Calculated properties

Compound & Method & Remark & Result \\
\hline
CH4 on the Si/Ti-terminated C54 TiSi2(131) surface (a < b < c setting) & rev-vdW-DF2 & - & zero-point energy change on adsorption 0.04 eV; net Bader charge on the adsorbate -0.02 e; work function change on adsorption (one adsorbate per 1.11 nm²) -0.37 eV; highest harmonic wavenumber of the adsorbate 3081 cm-1 \\
adsorbed ZnI2 on Mo(110) & rev-vdW-DF2 & a bond is so stretched that an adsorbate may be little more than its pieces; some starts fell apart, so it may be short-lived & zero-point energy change on adsorption 0.01 eV; net Bader charge on the adsorbate -0.76 e; work function change on adsorption (one adsorbate per 1.12 nm²) -0.58 eV; highest harmonic wavenumber of the adsorbate 155 cm-1 \\
SiCl3N(CH3)2 adsorbed on Ni-terminated δ-Ni2Si(100) (axes b < a < c) & rev-vdW-DF2 & - & zero-point energy change on adsorption 0.04 eV; net Bader charge on the adsorbate 0.03 e; work function change on adsorption (one adsorbate per 1.05 nm²) -0.91 eV; highest harmonic wavenumber of the adsorbate 3038 cm-1 \\
SiClI3/MoSi2(10-11) (hexagonal phase, Si termination) & rev-vdW-DF2 & - & zero-point energy change on adsorption 0.02 eV; net Bader charge on the adsorbate 0.02 e; work function change on adsorption (one adsorbate per 1.07 nm²) -0.15 eV; highest harmonic wavenumber of the adsorbate 536 cm-1 \\